{"formula": "Cu2Al3", "sg": "#164", "case": "free-standing (0001) nanofilm (thickness 1 nm), 10 atomic layers, both faces Al-terminated and cut 0.95 Å above the next Cu layer, 300 K, current along [1-100]", "xc": "DFT-r2SCAN", "remark": "not checked against measurements", "ballistic conductance per width [G₀/nm]": 9.90, "ballistic conductance per cross-sectional area [×10¹⁵ S/m²]": 0.769, "ratio to the bulk's ballistic conductance per area": 1.38, "ratio to the bulk's conductivity (at the same constant relaxation time)": 1.16}
{"formula": "PdSi", "sg": "#62", "case": "free-standing (010) nanofilm (thickness 0.86 nm), 5 atomic layers, 300 K, current along [001]", "xc": "PBEsol + non-self-consistent spin-orbit coupling on rescaled r²SCAN geometries", "remark": "not checked against measurements", "ballistic conductance per width (Fermi level shifted by -0.2 eV) [G₀/nm]": 3.80, "ballistic conductance per width (Fermi level shifted by -0.1 eV) [G₀/nm]": 3.66, "ballistic conductance per width (Fermi level shifted by +0.1 eV) [G₀/nm]": 3.94, "ballistic conductance per width (Fermi level shifted by +0.2 eV) [G₀/nm]": 3.68}
{"formula": "NbSi2", "sg": "#180", "case": "free-standing (0001) nanofilm (thickness 1.32 nm), 6 atomic layers, 300 K, current along [10-10]", "xc": "PBEsol on rescaled r²SCAN geometries", "remark": "not checked against measurements", "ballistic conductance per width (Fermi level shifted by -0.2 eV) [G₀/nm]": 7.83, "ballistic conductance per width (Fermi level shifted by -0.1 eV) [G₀/nm]": 8.26, "ballistic conductance per width (Fermi level shifted by +0.1 eV) [G₀/nm]": 7.52, "ballistic conductance per width (Fermi level shifted by +0.2 eV) [G₀/nm]": 7.67}
{"formula": "TaN", "sg": "#225", "case": "free-standing (111) nanofilm (thickness 0.64 nm), 5 atomic layers, both faces Ta-terminated, 300 K, current along [10-1]", "xc": "RPBE on rescaled r²SCAN geometries", "remark": "not checked against measurements", "ballistic conductance per width [G₀/nm]": 6.05, "ballistic conductance per cross-sectional area [×10¹⁵ S/m²]": 0.732, "ratio to the bulk's ballistic conductance per area": 0.453, "ratio to the bulk's conductivity (at the same constant relaxation time)": 0.202}